a-InGaZnO4 obtained at a quenching rate of 270 K ps⁻¹, Zn atom (bonded to 3 O and 1 H; to 4 O without the defect; 1.66 Å from the defect) at an O vacancy holding one H (charge -1; as H on metal; the missing O was bonded to 1 In and 3 Zn; nearest metals In at 1.6 Å, In at 1.8 Å, Zn at 2.0 Å, Zn at 3.6 Å and In at 3.9 Å) / r2SCAN meta-GGA (remark: such values missed their lab check; a learned potential made the glass; metals trap two of the electrons, and in HSE06 such forms are almost never as stable as charge +1; includes a lasting rearrangement of the glass) / ⁶⁷Zn NQCC (C_Q) 20.7 MHz / electric-field-gradient (EFG) asymmetry η 0.51